Calculated properties

According to r2SCAN+rVV10, tetragonal Cd1 In2 P4 Sn1 (I-42m, No. 121) (temperature: 300) has a c-axis κ_lat at room temperature from first-principles Boltzmann transport (r²SCAN) of 26.68 W/mK.
According to r2SCAN, beta-NbON (temperature: 300) has a c-axis κ_lat at room temperature from first-principles Boltzmann transport (r²SCAN) of 19.35 W/mK.
At the r2SCAN level, orthorhombic Ge3 O8 Ti1 (Cmmm, No. 65) (temperature: 300) shows a c-axis κ_lat at room temperature from first-principles Boltzmann transport (r²SCAN) of 29.31 W/mK.
According to r2SCAN, orthorhombic Ge2 Li2 O5 (Imm2, No. 44) (temperature: 300) has a c-axis κ_lat at room temperature from first-principles Boltzmann transport (r²SCAN) of 8.33 W/mK.
At the r2SCAN level, La2MgGeO6 (R-3) (temperature: 300) shows a c-axis κ_lat at room temperature from first-principles Boltzmann transport (r²SCAN) of 3.75 W/mK.
At the r2SCAN level, trigonal As2 Ca1 O6 (P-31m, No. 162) (temperature: 300) shows a c-axis κ_lat at room temperature from first-principles Boltzmann transport (r²SCAN) of 7.77 W/mK.
At the r2SCAN+rVV10 level, BaTe3 (P-421m) (temperature: 300) shows a c-axis κ_lat at room temperature from first-principles Boltzmann transport (r²SCAN) of 0.96 W/mK.
According to r2SCAN, trigonal Al2 C2 Ca1 (P-3m1, No. 164) (temperature: 300) has a c-axis κ_lat at room temperature from first-principles Boltzmann transport (r²SCAN) of 19.19 W/mK.